Simulation summary

We ran HSE06 on a F interstitial (F_i) in greenockite (cadmium sulphide) (remark: a lower state may be missing; this method missed its lab check) and found that its most positive stable charge is 1 e and its lowest stable charge state q is -1 e.